compound & case & functional & remark & binding energy (positive if bound) relative to interstitial H 9.1 Å into the In0.5Ga0.5As (Fermi level at the VBM of In0.5Ga0.5As) [eV] & binding energy (positive if bound) relative to interstitial H 9.1 Å into the In0.5Ga0.5As (Fermi level at mid-gap of In0.5Ga0.5As) [eV] & binding energy (positive if bound) relative to interstitial H 9.1 Å into the In0.5Ga0.5As (Fermi level at the CBM of In0.5Ga0.5As) [eV] \\
\hline
As dangling bond (backed by one Al, one Ga and one In) with added H near the interface of Al2O3 on As-terminated In0.5Ga0.5As(001) & top interface Al2O3/In0.5Ga0.5As(001) with As termination, no. 1, 1.1 Å on the In0.5Ga0.5As side & HSE06 hybrid DFT & one site in one model; a lower structure may be missing; not checked against measurements & 0.59 & 1.11 & 1.63 \\